Calculations on a free-standing (201) film of 8 cation layers cut from antipolar orthorhombic (Pbca) ZrO2 (indexed on a 10.1 × 5.3 × 5.1 Å cell, with 6 H2O taken up on each face per 75 Å² cell) with PBEsol on r2SCAN+rVV10 geometries (remark: not checked against measurements) yield a ΔE vs. bulk m-phase (P21/c) and free H2O at 0 K of -18.0 meV per cation and a total energy of the corresponding bulk phase relative to the bulk m-phase (P21/c) of 41.0 meV per cation.